Computed values

trigonal HfZr$_{3}$S$_{7}$Se [P3m1], $\mathrm{V_{Zr}}^{×}$ center (site 1 of 3), 36-atom cell / HSE06+D3(BJ) / calculated widest gap in the density of states around E$_{F}$ 1.222 eV / calculated highest occupied to lowest unoccupied eigenvalue gap 1.222 eV
monoclinic Ba$_{3}$MoO$_{6}$ [C2/m], $\mathrm{Pb_{Ba}}$ center (6-fold site), 1 in 12 / HSE06 / calculated widest gap in the density of states around E$_{F}$ 2.422 eV / calculated highest occupied to lowest unoccupied eigenvalue gap 2.422 eV